DFT results

formula & system & functional & remark & O K-edge XAS peak cross-section (1st of 4 peaks) [Mb] & σ$_{peak}$ (O K-edge, 2nd of 4 peaks) [Mb] & O K-edge XANES intensity at the top of peak 3 of 4 (as a cross section) [Mb] & absolute height of the 4th of 4 oxygen K-edge XAS peaks [Mb] \\
\hline
a-InGaZnO$_{4}$ (low density, 4.75 g/cc) & O atom (neighbours Ga at 1.88 Å (which has 4 O), In at 2.03 Å (5 O), In at 2.11 Å (3 O); 3.15 Å from the defect) at an O vacancy (charge 0; the missing O was bonded to 1 In and 2 Ga; nearest metals In at 1.6 Å, Ga at 1.6 Å, Ga at 2.5 Å, Ga at 3.3 Å and Ga at 3.6 Å), 1 eV broadening, energies calibrated against the measured ZnO peak & r2SCAN with a full core hole & not checked against measurements; a learned potential made the glass; includes a lasting rearrangement of the glass & 0.94 & 1.06 & 0.50 & 0.47 \\